DFT results

Crystal, Method, Remark, Adsorption energy relative to the gas-phase atom after incorporation into or restructuring of the surface [eV]
isolated Sn adatom at the B-type step (triangular microfacet) on Ti(0001), DFT-PBEsol, "the same calculation in r2SCAN+rVV10 missed its lab check on metal adatoms; one such structure, met by chance", -5.653
single Co adatom on the Cu(111) surface alloy with 25 at.% Zr in the outermost layer, r2SCAN+rVV10, "this method missed its lab check on metal adatoms; functionals disagree on its spin; the added element's arrangement is assumed; one such structure, met by chance", -4.203
single adsorbed tungsten atom on (111)-oriented gold strained 3% in biaxial tension, r2SCAN+rVV10, "this method missed its lab check on metal adatoms; one such structure, met by chance", -5.158
a single Rh adatom at an A step (with a square microfacet) of Pd(111), DFT-PBEsol, "the same calculation in r2SCAN+rVV10 missed its lab check on metal adatoms; one such structure, met by chance", -5.727
lone W adatom on F/Si(111) with every first-layer Si atom bearing one F, r2SCAN+rVV10, "this method missed its lab check on metal adatoms; a lower site may have been missed; an idealized termination; one such structure, met by chance", -3.949
lone Mn adatom on bare wurtzite ZnO(10-10), r2SCAN+rVV10, "this method missed its lab check on metal adatoms; one such structure, met by chance", -3.227
isolated Ir adatom at the B-type step (triangular microfacet) on Al(111), r2SCAN+rVV10, "this method missed its lab check on metal adatoms; one such structure, met by chance", -8.997
single Ir adatom at a densely packed step edge of Pt(100), r2SCAN+rVV10, "this method missed its lab check on metal adatoms; the program warned about an electronic state; functionals disagree on its spin; one such structure, met by chance", -6.459
a single Ni adatom at a close-packed step of V(110), DFT-PBEsol, "the same calculation in r2SCAN+rVV10 missed its lab check on metal adatoms; one such structure, met by chance", -6.025